With DFT (PBE), we obtain for CoRh2CuAl8 in Cmmm (same cell size and shape as TiRh2CuAl8) a density of states within about 0.4 eV of the Fermi level of 0.422 states/eV per atom.